DFT results

formula & space group & functional & formation enthalpy [eV per atom] \\
\hline
monoclinic C14H12N2O5S & P21 & r2SCAN+rVV10 & -0.20 \\
monoclinic KSc3Te5 & C2/m & r2SCAN+rVV10 & -1.46 \\